Compound & Space group & Functional & Volume [Å³/atom] \\
\hline
Sn3Ge2Si3 & No. 156 & r²SCAN & 25.9 \\